Computed values

rhombohedral Ca3MgAl6O13 (R3m); r2SCAN; theoretical density: 2.63 g/cc; ΔE vs. competing phases: 65 meV atom⁻¹; cohesive energy: 6.12 eV per atom